DFT results

| formula | symmetry | case | theory | remark | result |
|---|---|---|---|---|---|
| wurtzite GaN | - | vacancy–H complex (V(N)–Hᵢ), charge state +1, total spin 1/2, point group approx. Cs | DD-PBE0 on HSE06 geometries | this charge is never the stable one | sum of Ga atomic spin populations 0.52 electrons; sum of H atomic spin populations 0.16 electrons; sum of N atomic spin populations 0.33 electrons |
| InGaZnO₄ (indium gallium zinc oxide) | P2/m, monoclinic | Sn–O complex (Sn(Ga)–Oᵢ), Ga/Zn order: rows, net charge: 0, spin: 1/2, symmetry: ~C1 | r²SCAN on HSE06 geometries | this charge is never the stable one | sum of Ga atomic spin populations 0.00 electrons; sum of In atomic spin populations 0.00 electrons; sum of O atomic spin populations 1.00 electrons; sum of Sn atomic spin populations 0.00 electrons; sum of Zn atomic spin populations 0.00 electrons |